First-principles data

r2SCAN+rVV10 run on LuAuSe2 (space group C2/m) finished: calculated density = 8.44 g/cm³, cohesive energy of the solid = 4.66 eV atom⁻¹
r²SCAN run on AgTi2S4 (space group C2/m) (remark: the magnetic order is undecided) finished: highest magnetic moment on any atom = 0.21 μB, saturation magnetization = 0.05 T, magnitude of the spin polarization at the Fermi level = 37 %, FM stabilisation energy against the most favourable competing order = 1 meV per magnetic atom
r²SCAN run on YFe2H3 (space group R-3m) finished: highest magnetic moment on any atom = 3.20 μB, saturation magnetization = 0.97 T, magnitude of the spin polarization at the Fermi level = 45 %, FM stabilisation energy against the most favourable competing order = 105 meV per magnetic atom
GGA-PBE run on Ca2MnP2 (space group Ibam) finished: atomic volume = 21.8 Å3/atom
GGA-PBE run on Sc2FeCo3 (space group R-3m) finished: highest magnetic moment on any atom = 2.17 μB, saturation magnetization = 0.63 T, magnitude of the spin polarization at the Fermi level = 44 %, FM stabilisation energy against the most favourable competing order = 30 meV per magnetic atom
GGA-PBE run on Zn2PdO3 (space group P2/m) finished: ΔEf = -1.03 eV atom⁻¹
mBJ run on TaRuSb (space group F-43m) finished: theoretical Eg^dir − Eg (mBJ) = 1.2 eV
r²SCAN run on CsPbBi (space group Cmc21) finished: calculated density = 6.81 g/cm³, E_compound − E_competing phases = 37 meV/atom, cohesive energy of the solid = 2.32 eV atom⁻¹
r2SCAN+rVV10 run on Li5BO4 (space group Pmmn) finished: theoretical bandgap = 6.18 eV
r²SCAN run on Ba2FeSbO6 (space group Fm-3m) finished: calculated density = 6.83 g/cm³, E_compound − E_competing phases = -50 meV/atom, cohesive energy of the solid = 5.19 eV atom⁻¹
r²SCAN run on CuOsO4 (space group P2/c) finished: highest magnetic moment on any atom = 0.55 μB, saturation magnetization = 0.18 T, magnitude of the spin polarization at the Fermi level = 70 %
r²SCAN run on LiSeO3F (space group P1) finished: bulk modulus K = 6 GPa
r2SCAN+rVV10 run on Cs2TlBiCl6 (space group Fm-3m) finished: bulk modulus K = 21 GPa
r²SCAN run on CdI2-type VBr2 (space group P-3m1) finished: theoretical smallest direct band-gap energy Eg,dir = 2.34 eV
GGA-PBE run on Ba4SrPtTl2 (space group Fmmm) finished: calculated density = 6.24 g/cm³, E_compound − E_competing phases = 30 meV/atom, cohesive energy of the solid = 2.78 eV atom⁻¹, total density of states (TDOS) at EF = 1.07 per eV per atom
r2SCAN+U run on potassium dititanate (space group Fddd) finished: ΔEf = -2.81 eV atom⁻¹
GGA-PBE run on Cr5MnB4 (space group P4/m) finished: highest magnetic moment on any atom = 1.52 μB, saturation magnetization = 0.00 T, magnitude of the spin polarization at the Fermi level = 0.0 %, FM stabilisation energy against the most favourable competing order = -59 meV per magnetic atom
r2SCAN+rVV10 run on Rb2PtC4 (space group P-3m1) finished: shear modulus G = 17 GPa, elastic modulus (E) = 45 GPa
r²SCAN run on Rb3CuC4 (space group I-4m2) finished: calculated density = 2.88 g/cm³, E_compound − E_competing phases = 257 meV/atom, cohesive energy of the solid = 4.35 eV atom⁻¹
r²SCAN run on CuFe2TaO6 (space group R3) finished: total magnetic moment per atom = 0.00 μB/atom
r²SCAN run on CaCdF4 (space group R-3m) finished: ΔEf = -3.37 eV atom⁻¹
GGA-PBE run on NaHI2 (space group R-3m) finished: total magnetic moment per atom = 0.00 μB/atom
GGA-PBE run on HfNb3C2Te4 (space group P-3m1) finished: atomic volume = 21.5 Å3/atom
GGA-PBE run on Sb4Se3 (space group R-3m) finished: theoretical bandgap = 0.00 eV
GGA-PBE run on RbTl2I3 (space group Fmmm) finished: calculated density = 3.28 g/cm³, E_compound − E_competing phases = 47 meV/atom, cohesive energy of the solid = 2.37 eV atom⁻¹
r2SCAN+rVV10 run on β-antimony(III,V) oxide (space group C2/c) finished: shear modulus G = 78 GPa, elastic modulus (E) = 188 GPa
r2SCAN+rVV10 run on Th3Pt3Sb4 (space group I-43d), gap: HSE06, wavelength: 589, thickness: 500 finished: theoretical Kane energy EP of the lowest direct interband transition = 0.01 eV
r2SCAN+U run on K2AgCoF6 (space group P-1) finished: total magnetic moment per atom = 0.00 μB/atom
r²SCAN run on La2Ga3Si (space group P6/mmm) finished: calculated density = 6.16 g/cm³, E_compound − E_competing phases = -9 meV/atom, cohesive energy of the solid = 4.34 eV atom⁻¹, total density of states (TDOS) at EF = 0.38 per eV per atom
GGA-PBE run on GdNi3Sn2 (space group P6/mmm) finished: theoretical bandgap = 0.00 eV
r²SCAN run on Sr8Fe2O7N2 (space group C2/m) finished: atomic volume = 16.1 Å3/atom
r²SCAN run on K2LiNbO4 (space group Cmc21) finished: calculated density = 2.94 g/cm³, E_compound − E_competing phases = 34 meV/atom, cohesive energy of the solid = 5.07 eV atom⁻¹